First-principles data

r²SCAN run on P substitution for W at the (114)[11̄0] symmetric tilt GB in C11b-type WSi₂, lowest-energy site, one solute atom per 0.82 nm² finished: closest P-Si separation at the solute atom = 2.22 Å, closest P-W separation at the solute atom = 2.60 Å, Bader charge of solute P = -1.28 e, site volume of the P solute from Voronoi tessellation = 14.0 Å^3